First-principles data

According to optB88-vdW//rev-vdW-DF2, the reaction Ir(MeCp)(cod)* → Ir(cyclo[CCH2CH2CHCHCH2CH2CH])(MeCp)* + H* on Ir(111) precovered with 3.7 NH per nm² (1.61 nm² cell, cod: 1,5-cyclooctadiene) (remark: the same calculation in rev-vdW-DF2 missed its lab check on clean surfaces' barriers; the layer has a lower arrangement that the search missed; the search may have missed a lower arrangement of the layer) has a reaction barrier measured from the adsorbed reactant of 1.15 eV.

According to collision-limit rate theory on ωB97M-V//ωB97X-D3(BJ), the gas-phase ligand-transfer reaction leading from IrCl(CO)3 + Al(N(CH3)2)3 to Ir(N(CH3)2)(CO)3 + Al(N(CH3)2)2Cl (remark: not checked against measurements; no saddle was found, and the real rate may be far lower; the pair may be trapped as a complex) has an upper-bound log₁₀[k∞(100 °C)/(cm³ molec⁻¹ s⁻¹)] of -12.0, an upper-bound log₁₀[k∞(200 °C)/(cm³ molec⁻¹ s⁻¹)] of -11.4, an upper-bound log₁₀[k∞(300 °C)/(cm³ molec⁻¹ s⁻¹)] of -10.9 and an upper-bound log₁₀[k∞(400 °C)/(cm³ molec⁻¹ s⁻¹)] of -10.6.

According to r2SCAN, substitutional Bi adjacent to substitutional P (Bi_Ge–P_Ge) in germanium (total spin moment of 0 μB in the +2 charge state and 1 μB in the +1 charge state) (remark: one charge is never the lowest (negative U); the pair isn't bound at some charges) has a mass-weighted lattice relaxation ΔQ between the +2 and +1 charge states of 2.74 amu^½ Å and a maximum ionic displacement between the +2 and +1 charge states of 0.22 Å.

According to r²SCAN+rVV10//rev-vdW-DF2, an adlayer of ZrCp on Al-terminated D023-ZrAl3(110) (periodic surface cell of 2.45 square nanometres) (remark: not checked against measurements; a forced packing, past saturation) has an adlayer formation energy per adsorbate at 4.9/nm², with bulk Zr, gaseous CH4 and gaseous H2 as reference states of 5.11 eV.

At the HSE06 on r²SCAN geometries level, an O atom (bonded to 2 Ga and 1 Zn; 3.05 Å from the defect) at interstitial H (charge +1; as a hydroxyl; nearest metals Zn at 2.5 Å, Ga at 2.5 Å, Ga at 2.6 Å, Zn at 2.6 Å and Ga at 2.7 Å) in amorphous InGaZnO_x (In/Ga/Zn molar ratio 1/4/1) (remark: such values missed their lab check; a learned potential made the glass) shows an electric quadrupole coupling constant C_Q of the O-17 nucleus of 5.94 MHz.

According to r²SCAN with HSE06 band edges, Br on F's site in rutile MgF2 [P42/mnm] has a zero-phonon line for electron capture in charge state +1 of 7.11 eV, a reorganisation energy λ for electron capture by a centre of charge +1 of 1.38 eV, a mean phonon energy Eph for capture of an electron by the +1 charge state of 58 meV, a Huang–Rhys factor S (lower bound, electron capture, q = +1) of 23.9, a classical barrier for nonradiative electron capture in the +1 charge state of 5.97 eV and an emission bandwidth at 300 K for electron capture by a center of charge +1 of 0.74 eV.

At the DD-RSH-CAM level, Rh on Al's site in YAG (Y3Al5O12) [Ia-3d] (on the 16a site with 6 O neighbours at a mean 1.92 Å) (remark: less sure for a partly filled d or f shell; the host's gap may be too wide) shows a double acceptor level (2-/1-) above Ev of 6.49 eV and a double acceptor level (2-/1-) below Ec of 1.59 eV.

According to HSE06, N replacing C adjacent to a vacancy on the Si sublattice (N_C–V_Si) in 3C-silicon carbide (3C polytype, charge -1, spin 1, about C3v symmetry, nucleus: C with 4 Si at 1.87 to 1.91 Å, 2.97 Å from the atom with the most spin, mean of 3 alike) has a ¹³C isotropic hyperfine parameter a_iso of 5.44 MHz, an anisotropic ¹³C HFC A_aniso (A∥ = A_iso + 2A_aniso) of 1.37 MHz, an integrated spin magnetization in the atom's Voronoi volume of 0.024 electrons, a local s-channel spin population (PAW-sphere projection) of 0.002 electrons and a net p-electron spin within the atom's projector augmented-wave sphere of 0.013 electrons.

According to optB86b-vdW on r²SCAN geometries, solute Pd atoms in rhodium aluminide [Pm-3m, No. 221] (element-rich limits at μi = μi(pure element) or where a vacancy formation energy reaches zero, other compounds neglected) (remark: the same calculation in r2SCAN missed its lab check; may not be converged with the cell's size; this route is in doubt) has a Rh-rich equilibrium activation enthalpy of diffusion via V_Al, with its most stable site as the zero of energy of 3.04 eV and an equilibrium activation energy for diffusion by the Al vacancy mechanism, relative to its most stable site (Al-rich limit) of 7.37 eV.

At the HSE06 on r²SCAN geometries level, a Ga atom (bonded to 4 O; 3.67 Å from the defect) at an O vacancy (charge 0; the missing O was bonded to 2 Ga and 1 Zn; nearest metals Ga at 1.5 Å, Ga at 1.7 Å, Zn at 2.6 Å, Zn at 3.2 Å and Ga at 3.6 Å) in amorphous ternary oxide containing gallium and zinc in a mole ratio of 2 to 1 (remark: such values missed their lab check; a learned potential made the glass) shows a gallium-71 quadrupolar coupling C_Q of 11.7 MHz.

At the r²SCAN+rVV10 level, a freestanding (110)-oriented rutile TiO2 (P42/mnm) film 6 cation layers thick (p(2×1), clean surfaces, 1 substitutional Sr at Ti sites with 1 O vacancy per 38 Å² cell, dopants in the surface cation layer) (remark: not checked against measurements; the k-mesh can miss a band edge) shows an ionization potential (IP) at the face nearest the dopants of 6.49 eV, an ionisation energy of the far face of 7.64 eV, an E_vac − E_CBM at the surface near the dopants of 4.22 eV, an electron affinity of the far surface of 5.37 eV and a calculated band-gap energy (counting any surface states) of 2.27 eV.

At the TASK level, interstitial H near the interface of amorphous HfO2 on amorphous In2O3 (0.6 Å into the amorphous In2O3 from interface 1, bonded to 1 O at charge +1, bonded to 2 Hf + 1 In at charge -1) (remark: one site in one model; a metastable level in HSE06; the same calculation in HSE06 missed its lab check) shows a defect level (0/-1) above EV of a-In2O3 of 0.66 eV.

At the rev-vdW-DF2 level, the reaction Mo(N(CH3)2)* → Mo* + N(CH3)2* on Mo/Si-terminated tetragonal MoSi2(110) (remark: this method puts whole depositions too far uphill) shows a ΔE of reaction with adsorbates at infinite separation of 0.60 eV.

At the r²SCAN with semicore states level, an O atom (bonded to 1 In and 3 Zn at 1.98 to 2.44 Å) in amorphous ternary oxide containing indium and zinc in a mole ratio of 1 to 5 (quenched, defect-free, sample ID 6) (remark: such values missed their lab check; a learned potential made the glass; the sign means little, as η is near 1) shows an electric quadrupole coupling constant C_Q of the O-17 nucleus of 2.37 MHz.

At the r2SCAN level, an In atom (bonded to 5 O; to 4 O without the defect; 2.55 Å from the defect) at interstitial H (charge +1; as a hydroxyl; nearest metals In at 2.6 Å, Zn at 2.6 Å, In at 2.6 Å, In at 2.7 Å and In at 3.2 Å) in amorphous ternary oxide containing indium and zinc in a mole ratio of 1 to 1 (remark: such values missed their lab check, which had only other elements; a learned potential made the glass) shows a C_Q(¹¹⁵In) of 222 MHz and an asymmetry ηQ of the quadrupole coupling tensor of 0.78.

According to harmonic transition-state theory on rev-vdW-DF2, the dissociation of adsorbed N2H4 into adsorbed NH2NH and H on Rh(211) at an EtCp precoverage of 1.7 nm⁻² (periodic surface cell of 1.78 square nanometres) (remark: this method missed its lab check on clean surfaces' barriers) has a log₁₀ of the forward rate constant kf (s⁻¹) at 200 °C of 8.2, a log₁₀ of the forward rate constant kf (s⁻¹) at 300 °C of 9.1, a log₁₀ of the forward rate constant kf (s⁻¹) at 400 °C of 9.7 and a log₁₀(k_−1/s⁻¹), reverse step, per site with θ = 1 for each reacting adsorbate, T = 300 °C of 4.3.

At the r2SCAN level, an In atom (bonded to 6 O; 3.89 Å from the defect) at interstitial H (charge -1; as H on metal; nearest metals Zn at 1.6 Å, Zn at 1.7 Å, Zn at 3.2 Å, Zn at 3.2 Å and Zn at 3.2 Å) in amorphous In-Zn oxide (In:Zn = 1:2) (remark: such values missed their lab check, which had only other elements; a learned potential made the glass; usually not the lowest form at this charge) shows a C_Q(¹¹⁵In) of 171 MHz and an asymmetry ηQ of the quadrupole coupling tensor of 0.77.

At the r2SCAN level, a Zn atom (bonded to 4 O; to 5 O without the defect; 2.40 Å from the defect) at an O vacancy holding one H (charge -1; as H on metal; the missing O was bonded to 1 In, 1 Ga and 1 Zn; nearest metals Ga at 1.7 Å, In at 2.2 Å, Zn at 2.4 Å, Zn at 3.1 Å and Zn at 3.2 Å) in amorphous InGaZnO_x (In/Ga/Zn molar ratio 1/1/2) (remark: such values missed their lab check; a learned potential made the glass; it may ionize in a larger cell; metals trap two of the electrons, and in HSE06 such forms are almost never as stable as charge +1) shows a ⁶⁷Zn quadrupole coupling constant (C_Q) of 34.8 MHz and an asymmetry ηQ of the quadrupole coupling tensor of 0.57.

At the PBEsol on r²SCAN geometries level, Mn diffusion by exchange with a vacancy in titanium diboride [P6/mmm, No. 191] (replacing titanium, with a titanium-site vacancy as its partner) (remark: not checked against measurements; may not be converged with the cell's size) shows a solute–vacancy binding enthalpy at 0 K (positive when the pair is bound) of 0.36 eV.

At the G0W0@ωB97X-D3(BJ)//ωB97X-D3(BJ) level, gaseous BMe2(PH3) (name: dimethyl(phosphine)boron) (remark: not checked against measurements) shows an IE of occupied level 7, numbered from the top with degenerate levels merged of 14.0 eV, an IE of occupied level 8, numbered from the top with degenerate levels merged of 14.1 eV, an IE of occupied level 9, numbered from the top with degenerate levels merged of 14.1 eV, an IE of occupied level 10, numbered from the top with degenerate levels merged of 14.5 eV, an IE of occupied level 11, numbered from the top with degenerate levels merged of 15.0 eV and an IE of occupied level 12, numbered from the top with degenerate levels merged of 15.1 eV.

At the RPBE on r²SCAN geometries level, solute Zr atoms in dititanium nitride [P42/mnm, No. 136] (element-rich limits at μi = μi(pure element) or where a vacancy formation energy reaches zero, other compounds neglected) (remark: the same calculation in r2SCAN missed its lab check) shows an equilibrium activation energy for diffusion by the Ti vacancy mechanism, relative to its most stable site (Ti-rich limit) of 5.56 eV and a N-rich equilibrium activation enthalpy of diffusion via V_Ti, with its most stable site as the zero of energy of 3.79 eV.

According to LC-ωPBE-D3(BJ)/SMD//B3LYP-D4, the Ge–H oxidation reaction between the germanium model cluster GeH(GeH3)2-H and Br2 in water (concerted oxidation with 3 additional explicit waters, etchant concentration 1 mol L⁻¹) (remark: this method missed its lab check; no saddle was found, so a constrained structure stands in for it) has a G(TS) − G(separated reactants) at 25 °C for forming Ge-Br and H-Br while breaking Ge-H and Br-Br of 25.9 kJ mol⁻¹.

At the r2SCAN level, Cr solute atom at an Re lattice site near the I2 SF on (0001) of rhenium [P63/mmc, No. 194] (remark: this method missed its lab check) shows a Δγ per 1% of sites (dilute random solution estimate) of -9.4 mJ/m².

At the optB88-vdW//rev-vdW-DF2 level, atomic C adsorbed on Al/Cu-terminated θ-CuAl2(101) (remark: the same calculation in rev-vdW-DF2 missed its lab check; the surface itself rearranges) shows a formation energy with CH4(g) and H2(g) as reference states of 2.11 eV.